DFT results

Pd2AuTe6 (space group P-31m, No. 162), +2.4% biaxial strain in the (0001) plane, other dimensions held; vdW-DF; density of electronic states g(E) within roughly 0.2 eV on either side of the Fermi level 0.557 states/eV per atom
cubic Pt3Al, +2% biaxial strain in the (111) plane; PBEsol; density of electronic states g(E) within roughly 0.2 eV on either side of the Fermi level 0.670 states/eV per atom; mean Fermi speed 3.843 10⁵ m/s; E_strain 14.44 meV/atom; average in-plane stress (tensile positive) 7.947 GPa
Hf4Ru5Li (space group P4/mmm); vdW-DF3-opt1 (remark: doubtful: the average over energy may be far from the value at the Fermi level itself, and can even change the other way); density of electronic states g(E) within roughly 0.2 eV on either side of the Fermi level 0.633 states/eV per atom
Ba2FePbO6 (space group Fm-3m), at 3 GPa; HSE06 (remark: not the ground state); density of electronic states g(E) within roughly 0.2 eV on either side of the Fermi level 0.091 states/eV per atom; spin polarization ratio near the Fermi energy 100 %; largest local magnetic moment (spin contribution) 3.640 μB